DFT results

Task: estimate the HSE06 on r2SCAN geometries result for an O atom (bonded to 2 In and 1 Ga; to 3 In and 1 Ga without the defect; 2.55 Å from the defect) at an O vacancy holding two H (charge +2; as one H on metal and a hydroxyl; the missing O was bonded to 2 In and 1 Ga; nearest metals Ga at 1.8 Å, In at 2.4 Å, Zn at 2.9 Å, In at 3.0 Å and In at 3.7 Å) in amorphous phase of InGaZnO₄ (270 K/ps quench) (remark: such values missed their lab check; a learned potential made the glass).
Answer: quadrupole coupling C_Q of ¹⁷O 4.53 MHz